- alpha-aluminum oxide, fluorine-on-oxygen substitution neighboring a germanium-on-aluminum substitution, charge +1, spin 1/2, about C1 symmetry, nucleus: O with 3 Al at 1.86 to 1.96 Å and 1 Ge at 1.91 Å, 1.91 Å from the atom with the most spin: r2SCAN on HSE06 geometries (remark: this charge is never the stable one; the sign means little, as η is near 1) quadrupole coupling eQVzz/h of ¹⁷O -3.01 MHz
- m-hafnia, magnesium-on-hafnium substitution neighboring a scandium-on-hafnium substitution, charge 0, spin 1/2, about C1 symmetry, nucleus: O with 1 O at 1.33 Å, 1 Mg at 2.28 Å and 1 Hf at 2.31 Å, 1.33 Å from the atom with the most spin: r2SCAN on HSE06 geometries (remark: the sign means little, as η is near 1) quadrupole coupling eQVzz/h of ¹⁷O 14.6 MHz